| compound | symmetry | functional | total magnetic moment per atom [μB per atom] |
|---|---|---|---|
| Fe2Sb3 | R-3c, #167 | r²SCAN | 0.00 |